Compound; Symmetry; Case; Functional; Remark; Electron affinity [eV]; experimental value
ordered SnS0.75Se1.25; Pm, no. 6; free-standing 2D crystal, 2 layers; PBE+D3(BJ); doubtful; 5.2; -
NaAlAsI; Fmmm; (110) surface, 11.7 Å film; DFT (LDA); -; 3.8; -
carbon(110) slab; Fd-3m, no. 227; 13.8 Å film, hydrogen-capped; r2SCAN+D3(BJ)-ATM; -; 0.6; -
HfSSe; P2_1/m, no. 11; free-standing 2D crystal, 2 layers; PBE+D3(BJ); -; 5.1; -
HgSe; -; (110) film, about 9 Å thick, with S for the outermost Se; DFT (LDA); -; 5.1; -
La3LuO6(010) slab; Cm, no. 8; 5.8 Å film; DFT-r2SCAN; doubtful: the cell's symmetry or starting geometry may have kept it from a lower structure; 1.0; -
wurtzite mercuric telluride(10-10) slab; P6_3mc, no. 186; 16.0 Å film; PBE+D3(BJ); -; 4.6; HgTe (F-43m): electron affinity = 5.5 eV
ordered InP0.4As0.4Sb0.2(100) slab; Imm2, no. 44; 6.6 Å film; PBE+D3(BJ); -; 4.3; -
NaLiSiH6; F-43m; (110) surface, 5.0 Å film; HSE06@PBE; -; 2.4; -
corundum-type indium sulphide(0001) slab; -; 11.9 Å film; DFT-PBEsol; -; 5.9; -
In2AlAsSb2; Imm2; (010) surface, 13.2 Å film; DFT (LDA); -; 4.3; -
AlBN2; -; germanium atom occupying a boron lattice site in a sheet, 1 in 8; DFT-HSE06; -; 2.2; -
ordered BiSbSe0.5S1.5Te; -; free-standing 2D crystal; WC; doubtful; 4.7; -
α-V2O5; Pmmn; (010) surface, 11.6 Å film; PBE+U; -; 4.9; V2O5 (Pmmn): electron affinity = 6.46 eV
CaGeN2(110) slab; I-42d, no. 122; 3.8 Å film; DFT-PBEsol; -; 2.8; -
rock-salt caesium chloride(001) slab; Fm-3m, no. 225; 13.8 Å film; DFT-HSE06; -; 0.8; -
ordered In0.5Al0.5N(110) slab; I-42d, no. 122; 10.0 Å film; DFT-PBEsol; -; 4.4; -
ordered In0.5Ga0.5S; R3m, no. 160; free-standing 2D crystal, 4 layers; rev-vdW-DF2; doubtful; 4.5; -
Cd2MgO6Zn3(100) slab; C2, no. 5; 15.2 Å film; DFT-PBE; -; 4.9; -
zinc-blende Si0.5Ge0.5(110) slab; -; 6.0 Å film, hydrogen-capped; DFT-PBE; -; 3.2; -
AsCd2I; P3m1, no. 156; free-standing 2D crystal, 1 layer; DFT (LDA); doubtful; 4.1; -
aluminium oxide; -; (0001)-cut slab, about 13 Å thick, with Sc for the outermost Al; DFT (LDA); -; 1.2; -
alpha-elemental tin(311) slab; Fd-3m, no. 227; 12.0 Å film, hydrogen-capped; AM05; -; 4.2; -
nadorite (ClO2PbSb); -; (100) facet, 11.4 Å film; DFT-PBEsol; -; 4.6; -